Calculated properties

amorphous Si3N4 with 4.3 NH2 and 4.3 NH per nm², acetic acid adsorbed, 1.16 nm² cell, gas at 10 Pa / transition-state theory on HSE06-D3(BJ)//r²SCAN+rVV10 (remark: not checked against measurements; one patch of a glass that a learned potential made; the slab has a lower form) / log10 of the fractional coverage of physisorbed or chemisorbed intact molecules in equilibrium with the gas at 250 °C, not counting reactions: -4.3
CCC/Ir(111) / RPBE//rev-vdW-DF2 (remark: the same calculation in rev-vdW-DF2 missed its lab check) / formation energy relative to CH4(g) and H2(g): 6.49 eV
splitting of surface-bound MoNI into surface-bound MoN and one iodine adatom on the (001) face of beta-Mo2N terminated by molybdenum and nitrogen / optB88-vdW//rev-vdW-DF2 (remark: the same calculation in rev-vdW-DF2 missed its lab check) / activation barrier relative to the adsorbed reactant: 0.23 eV
TiN(111), with a full layer of NH in the places of the next N, C atom (in C3H9Si; bonded to 3 H and Si; one of 3 alike) of the adsorbed product of the step N-H* + SiMe3(NMe2) → N-SiMe3* + HNMe2, coverage 1.08 per nm² / r²SCAN on r²SCAN+rVV10 geometries (remark: an idealized termination; the product may have lower forms) / Q_Bader of C (ground state): -0.67 e